{"formula": "PbCoF6", "sg": "R-3", "xc": "r2SCAN+U", "largest local moment [μB]": 2.64, "net magnetization [T]": 0.00, "energy of the lowest non-ferromagnetic order relative to the ferromagnetic state [meV per magnetic atom]": -2}
{"formula": "CsCr2Br7", "sg": "Fdd2", "xc": "DFT-PBE", "largest local moment [μB]": 2.70, "net magnetization [T]": 0.22, "energy of the lowest non-ferromagnetic order relative to the ferromagnetic state [meV per magnetic atom]": 1}
{"formula": "HoMn6GaGe5", "sg": "Cmm2", "xc": "DFT (r2SCAN)", "remark": "4f moments left out", "largest local moment [μB]": 3.21, "net magnetization [T]": 0.00, "unsigned degree of spin polarisation at E_F [%]": 0.0, "energy of the lowest non-ferromagnetic order relative to the ferromagnetic state [meV per magnetic atom]": -32}
{"formula": "Cs2NaNiO4", "sg": "P2_1/m", "xc": "r2SCAN+rVV10", "largest local moment [μB]": 2.10, "net magnetization [T]": 0.00, "energy of the lowest non-ferromagnetic order relative to the ferromagnetic state [meV per magnetic atom]": -16}
{"formula": "KY2NiO5", "sg": "Immm", "xc": "r2SCAN+U", "largest local moment [μB]": 1.20, "net magnetization [T]": 0.10, "unsigned degree of spin polarisation at E_F [%]": 100, "energy of the lowest non-ferromagnetic order relative to the ferromagnetic state [meV per magnetic atom]": 23}
{"formula": "La4Ni4O11", "sg": "C2/c", "xc": "r2SCAN+U", "largest local moment [μB]": 1.49, "net magnetization [T]": 0.20, "unsigned degree of spin polarisation at E_F [%]": 100, "energy of the lowest non-ferromagnetic order relative to the ferromagnetic state [meV per magnetic atom]": 50}
{"formula": "Co3Ni2Be4P", "sg": "P4mm", "xc": "DFT (r2SCAN)", "remark": "the magnetic order is undecided", "largest local moment [μB]": 0.15, "net magnetization [T]": 0.02, "unsigned degree of spin polarisation at E_F [%]": 1, "energy of the lowest non-ferromagnetic order relative to the ferromagnetic state [meV per magnetic atom]": 0.0}
{"formula": "SrBiMn2O6", "sg": "I4mm", "xc": "DFT (r2SCAN)", "largest local moment [μB]": 2.95, "net magnetization [T]": 0.70, "unsigned degree of spin polarisation at E_F [%]": 100, "energy of the lowest non-ferromagnetic order relative to the ferromagnetic state [meV per magnetic atom]": 20}
{"formula": "Ti3MoB2", "sg": "Amm2", "xc": "DFT (r2SCAN)", "largest local moment [μB]": 0.20, "net magnetization [T]": 0.10, "unsigned degree of spin polarisation at E_F [%]": 0.0, "energy of the lowest non-ferromagnetic order relative to the ferromagnetic state [meV per magnetic atom]": 0.0}
{"formula": "CoF3", "sg": "P4/mbm", "xc": "r2SCAN+U", "largest local moment [μB]": 3.09, "net magnetization [T]": 0.00, "energy of the lowest non-ferromagnetic order relative to the ferromagnetic state [meV per magnetic atom]": -219, "lab value": "CoF3 (rhombohedral VF3 type, R-3c): ordered moment 4.4 μB (for Co, neutron diffraction)"}
{"formula": "La4Co3O10", "sg": "I4/mmm", "xc": "r2SCAN+U", "remark": "the magnetic order is undecided", "largest local moment [μB]": 2.19, "net magnetization [T]": 0.17, "unsigned degree of spin polarisation at E_F [%]": 100, "energy of the lowest non-ferromagnetic order relative to the ferromagnetic state [meV per magnetic atom]": 1}
{"formula": "CsCoS2", "sg": "Immm", "xc": "r2SCAN+rVV10", "largest local moment [μB]": 2.22, "net magnetization [T]": 0.00, "energy of the lowest non-ferromagnetic order relative to the ferromagnetic state [meV per magnetic atom]": -59.4}